CoRe2O8 (#147), neutral rhenium vacancy (V_Re), 33 atoms/cell | r2SCAN+rVV10 | mean density of states in a window of roughly ±0.4 eV centred on EF 0.181 states/eV per atom | spin polarization near the Fermi level -94.79 % | net μ_spin per cell 10 μ_B | largest on-site spin moment 2.775 μ_B
ScFeRuCP (#36) | DFT-r2SCAN | mean density of states in a window of roughly ±0.4 eV centred on EF 0.460 states/eV per atom | ΔE_mix vs. Cmcm ScFe2CP and Cmcm ScRu2CP 15.15 meV/atom
D1a WNi4 | HSEsol | mean density of states in a window of roughly ±0.4 eV centred on EF 0.534 states/eV per atom
Ru4IrNiAl4 (#99) | HSE03 | mean density of states in a window of roughly ±0.4 eV centred on EF 0.568 states/eV per atom